Simulation summary

## decomposition of adsorbed CHC to adsorbed CH and adsorbed atomic carbon on Al/Ru-terminated RuAl(110)
r²SCAN+rVV10//rev-vdW-DF2 results
remark: not checked against measurements; the slab's lower magnetic state isn't used
surface reaction energy ΔE, each adsorbate in its own cell: -0.56 eV

## reaction CH3OH* → CH3* + OH* on Ir(211) precovered with 1.6 hfac per nm², 1.82 nm² cell, hfac: hexafluoroacetylacetonate
optB88-vdW//rev-vdW-DF2 results
remark: not checked against measurements
surface reaction energy ΔE, each adsorbate in its own cell: -0.55 eV

## chlorinated monoclinic HfO2(-111), with 9.2 Cl per nm², ligand transfer Cl* + Zn(C2H5)2 → C2H5* + ZnCl(C2H5), which hands C2H5 to a top Hf atom (originally bonded to 4 O and 3 Cl), 1.31 nm² cell
ωB97M-V//r²SCAN+rVV10 results
remark: not checked against measurements; includes the strain of a crowded layer
energy change of reaction at infinite separation of reactants and products, using the lowest-energy form of the surface found: 0.36 eV

## α-cristobalite SiO$_2$(101) with single silanols (one OH per surface Si) at 4.9 per nm², reaction O-Zr(NMe2)3* + O3 → O-Zr(NMe2)2(NMeCH2-OOOH)* (oxidant's insertion; following O-H* + Zr(NMe2)4 → O-Zr(NMe2)3* + HNMe2; the grafted Zr is bonded to one O and one OH of the surface), 1.63 nm² simulation cell
rev-vdW-DF2//r²SCAN+rVV10 results
remark: not checked against measurements; other bonds change too; the starting surface has a lower form
reaction energy ΔE, separated reactants → product: -2.31 eV

## reaction Hf(MeCp)(NH2)* + H* → Hf(NH2)* + MeCpH* on Hf/N-terminated HfN(100), MeCpH: 1-methylcyclopentadiene
r²SCAN+rVV10//rev-vdW-DF2 results
remark: this method puts whole depositions too far uphill
surface reaction energy ΔE, each adsorbate in its own cell: 1.95 eV

## CH$_3$CH(CH$_2$)CH$_3$ elimination from surface-bound Al(CH$_3$CH(CH$_2$)CH$_3$)3I, giving adsorbed Al(CH$_3$CH(CH$_2$)CH$_3$)2I and adsorbed CH$_3$CH(CH$_2$)CH$_3$, on Al-terminated D023 ZrAl$_3$(110)
optB88-vdW//rev-vdW-DF2 results
remark: this method puts whole depositions too far uphill; an adsorbate has partly split
surface reaction energy ΔE, each adsorbate in its own cell: -0.21 eV

## decomposition of HN(CH$_3$)$_2$* to N(CH$_3$)$_2$* and H* on the Sc/Si-terminated (010) surface of ScSi indexed with c < a < b
rev-vdW-DF2 results
remark: not checked against measurements
surface reaction energy ΔE, each adsorbate in its own cell: -0.37 eV

## H-saturated 3C-SiC(001) (2×1) surface, reaction NH2(g) + H* → NH3(g) (abstraction by a radical) at a surface Si atom, 1.52 nm² simulation cell
RPBE//r²SCAN+rVV10 results
remark: not checked against measurements
E$_{rxn}$ (separated products vs. separated reactants): -1.22 eV
ΔE$_{rxn}$ from the separated reactants to the adsorbed products, prior to desorption: -1.19 eV
ΔE$_{des}$ of the gaseous product: -0.03 eV

## non-crystalline TiO$_2$, reaction Ti-O + HBr → Ti-Br + H-O of one molecule with one Ti-O bond, single site chosen for a low-energy TS and product: bond length 2.08 Å, Ti under attack bound to 5 O, departing O bound to 2 Ti with a bond angle of 143°
r²SCAN on r²SCAN+rVV10 geometries results
remark: the same calculation in r2SCAN+rVV10 missed its lab check on reaction energies; a learned potential made the glass; other bonds change too; the search is unsure in glasses with a metal; the molecule falls apart with no barrier; the attacked bond doesn't fully break
reaction energy relative to the gas-phase molecule and the pristine glass (negative = exothermic): -0.05 eV

## reaction Cu(P(CH3)3)(acac)* + O* → Cu(P(CH3)3)* + CH3C(O)2CHC(CH3)O* on Cu(111), acac: acetylacetonate
optB88-vdW//rev-vdW-DF2 results
remark: this method puts whole depositions too far uphill
surface reaction energy ΔE, each adsorbate in its own cell: 0.70 eV

## 5-coordinated surface site of GaF$_3$ (01-12), ligand transfer F* + SOCl2 → Cl* + SOFCl, which hands Cl to a top Ga atom (originally bonded to 5 F), in-plane supercell area: 2.01 nm2
HSE06-D3(BJ)//r²SCAN+rVV10 results
remark: not checked against measurements; the ligand ends on another atom
reaction energy at infinite separation of both reactants and products: -0.33 eV
energy change on desorption of the gaseous product: 0.23 eV

## surface reaction SiH$_3$SiH$_2$SiH$_2$_ads → SiH$_2$SiH$_2$_ads + SiH$_3$_ads at the Si/Ti-terminated (0001) surface of Ti$_5$Si$_3$
optB88-vdW//rev-vdW-DF2 results
remark: not checked against measurements; the program warned about an electronic state; an adsorbate has partly split
surface reaction energy ΔE, each adsorbate in its own cell: -1.25 eV

## the reaction HCOOH* → HCOO* + H* on Ru(10-15) precovered with 0.6 cymene per nm², 1.69 nm² cell, cymene: p-cymene
r²SCAN+rVV10//rev-vdW-DF2 results
remark: not checked against measurements; an adsorbed state may be short-lived; the search may have missed a lower arrangement of the layer
surface reaction energy ΔE, each adsorbate in its own cell: -1.25 eV

## reaction Cu(iPr-amd)* + H* → Cu* + HiPr-amd* on Al/Cu-terminated η2-CuAl(001) (axes b < c < a), HiPr-amd: N,N'-diisopropylacetamidine, iPr-amd: N,N'-diisopropylacetamidinate
RPBE//rev-vdW-DF2 results
remark: this method puts whole depositions too far uphill
surface reaction energy ΔE, each adsorbate in its own cell: 0.45 eV

## surface decomposition of CHOH* to HCO* + H* on the Al termination of Ni$_2$Al$_3$(10-11)
rev-vdW-DF2 results
remark: not checked against measurements
surface reaction energy ΔE, each adsorbate in its own cell: -1.54 eV

## the reaction SiCl2SiCl3* → SiCl3* + SiCl2* on Ni/Si-terminated NiSi(010) (axes b < a < c)
rev-vdW-DF2 results
remark: not checked against measurements
surface reaction energy ΔE, each adsorbate in its own cell: -0.89 eV